Calculated properties

With DFT (r2SCAN), we obtain for Ga₂B₃N₃As₂ (Cm) an energy of formation of -0.10 eV/atom.